Computed values

formula, space group, method, result
monoclinic Au6Ca5Ba, "P2/m, no. 10", r2SCAN meta-GGA, unscreened free-carrier plasma energy ħω_p 5.01 eV; smallest eigenvalue of the unscreened plasma frequency tensor 4.95 eV; lowest bulk plasmon energy 10.49 eV; −ε1/ε2 at 633 nm 0.94; solar absorptance at zero transmittance 35 %; VLT (10 nm film) 61 %
Sc2Ru5SiB2, P4/mbm, r2SCAN meta-GGA, per-atom electron population of the occupied B(2p) states 2.4; occupied B 2p band centre relative to EF -3.89 eV